Computed values

| Crystal | Space group | Case | Theory | Calculated lowest direct bandgap [eV] | experiment |
|---|---|---|---|---|---|
| IrPTe | Pmn21 | - | sX-LDA | 1.472 | - |
| Cu2ZrS3 | P21/m | sheet, 3 layers | HISS | 1.879 | - |
| TiGeO$_{4}$(100) surface | #119 | d$_{slab}$ = 3.7 Å | PBEsol | 3.857 | - |
| Mg$_{3}$N$_{2}$(10$\bar{1}$0) surface | #194 | d$_{slab}$ = 9.0 Å | vdW-DF-cx | 0.333 | bulk Mg3N2 (anti-bixbyite, Ia-3): band gap 2.8 eV |
| Rh$_{2}$WO$_{6}$(001) surface | #136 | d$_{slab}$ = 18.0 Å | HSE06 | 0.814 | - |
| RhSbS(001) surface | #198 | d$_{slab}$ = 6.0 Å | HSE06 | 0.891 | - |
| Sr$_{2}$AlGeP(010) surface | #11 | d$_{slab}$ = 12.7 Å | HSE06 | 0.800 | - |
| AgGeSiP$_{3}$(010) surface | #8 | d$_{slab}$ = 3.8 Å | WC | 0.982 | - |